Simulation summary

Formula & Case & Method & Remark & Ionization potential [eV] \\
\hline
SnSb2Te4 & 2D sheet, +2% biaxial strain in its plane & PBE+SOC & - & 4.90 \\
germanium(II) sulfide & 2D sheet & hybrid DFT (HSE06) & doubtful & 7.09 \\
magnesium diiodide & 2D sheet, +0.8% uniaxial strain in its plane, at right angles to a shortest lattice vector & HSE06@PBE & - & 6.94 \\
magnesium indium selenide & 2D sheet & DFT-PBEsol & - & 5.28 \\
ZrSe2 & sheet & DFT (LDA) & - & 5.65 \\
FeScCl6 & 2D sheet, +1% biaxial strain in its plane & rSCAN & - & 8.03 \\
Sn3S4Se2 & 2D sheet & HSE06@PBE & doubtful & 6.60 \\
BN & sheet, -1% biaxial strain in its plane & HSE06@PBE & - & 6.58 \\
Sb6STe8 & 2D sheet, +2.4% biaxial strain in its plane & DFT-PBEsol & - & 5.09 \\
GeGaSbTe4 & 2D sheet, +2.4% biaxial strain in its plane & DFT-PBEsol & doubtful & 4.56 \\
Bi2SeTe2 & 2D sheet & DFT-PBE & - & 5.46 \\
Pt3HfSe8 & 2D sheet, +0.8% biaxial strain in its plane & optB86b-vdW & - & 5.45 \\
W2S3Se & sheet, -1% biaxial strain in its plane & DFT-PBE & doubtful & 5.71 \\
Y2Te2S & 2D sheet & PBE+rVV10L & - & 5.70 \\
ordered W0.5Mo0.5Te2 & 2D sheet & HSE06@PBE & - & 4.88 \\
SnHfS4 & 2D sheet & rev-vdW-DF2 & - & 6.76 \\
ordered CdS0.5Se0.5 & 2D sheet & HSE06@PBE & doubtful & 5.34 \\
ordered PbS0.5Se0.5 & 2D sheet & DFT-PBEsol & doubtful & 4.32 \\
gallium monoselenide & 2D sheet & DFT-PBEsol & - & 5.88 \\
ordered Hf0.5Zr0.5O2 & 2D sheet, +1% uniaxial strain in its plane, at right angles to a shortest lattice vector & DFT-PBEsol & - & 7.86 \\
gallium monotelluride & 2D sheet, -1% biaxial strain in its plane & rSCAN & - & 5.62 \\
InGaS2 & sheet, -1% biaxial strain in its plane & DFT-PBEsol & doubtful & 6.63 \\
hafnium trisulphide & 2D sheet, +2.4% biaxial strain in its plane & DFT-PBEsol & - & 6.00 \\
InSbSeTe2 & 2D sheet & DFT-PBE & doubtful & 4.94 \\
Bi3SbSe6 & 2D sheet & DFT-PBEsol & - & 5.76 \\
SnS2 & sheet, +4% uniaxial strain along a shortest lattice vector & r2SCAN+D3(BJ) & - & 7.15 \\
CaH4ZnO4 & 2D sheet & DFT (r2SCAN) & - & 4.65 \\
Sb6SSe2Te6 & sheet & PBE+D3(BJ) & doubtful & 4.98 \\
Bi2PbSe4 & 2D sheet, +2% uniaxial strain in its plane, at right angles to a shortest lattice vector & DFT (r2SCAN) & - & 6.20 \\
tungsten(IV) sulfide & 2D sheet, +3% biaxial strain in its plane & revPBE & - & 5.33 \\
zirconium disulphide & 2D sheet, -1.5% uniaxial strain along a shortest lattice vector & WC & - & 6.29 \\
Ge2SSe & sheet & DFT-PBEsol & - & 4.37 \\